Task: estimate the PET-OMat-S (machine-learned potential) result for AlC₂Mo₃ (No. 194).
Answer: volume 12.4 Å³/atom

Task: estimate the LDA (VWN) result for ordered Mo₀.₅W₀.₅S₂ (No. 187) (+1.6% biaxial strain in the (0001) plane).
Answer: calculated smallest direct gap 1.341 eV
As measured, unstrained Mo0.5W0.5S2 (alloy, P63/mmc) has a smallest direct gap of 1.86 eV (300 K, A exciton transition energy, exciton binding not added).

Task: estimate the DFT-LDA result for zinc-blende ZnS (F-43m).
Answer: formation energy -0.88 eV/atom
In the lab, it shows a formation enthalpy of -205.98 kJ/mol, or -1.0674 eV/atom (sphalerite, 298.15 K).

Task: estimate the GLLB-SC result for C₃Si (No. 44) (+1% uniaxial strain along [100]).
Answer: hole mass (harmonic mean over directions) 0.564 m_e

Task: estimate the HSE06 hybrid DFT result for CaGaHSi (No. 156) (on the lattice of CaGaGeH).
Answer: calculated band gap 0.78 eV

Task: estimate the DFT (PBE) result for MnSe (No. 166) (+2% biaxial strain in the (0001) plane, other dimensions held).
Answer: calculated band gap 0.78 eV
In experiments on unstrained MnSe (NaCl type, Fm-3m), the band gap is 2.5 eV.

Q: What does PET-MAD-S 1.6 (machine-learned potential) give for AgBrINa (No. 160)?
A: The shear modulus (Hill average) is 9.38 GPa, the Young's modulus (Hill average) is 25.21 GPa, the elastic constant C11 is 40.41 GPa, the elastic constant C12 is 21.99 GPa, the elastic constant C13 is 20.12 GPa and the elastic constant C33 is 38.20 GPa.

Task: estimate the revTPSS result for TiSn2S3Se3 (P3m1).
Answer: calculated smallest direct gap 0.417 eV